A freestanding sheet of AgI was studied in PBEsol, where its electron affinity χ equals 3.5 eV.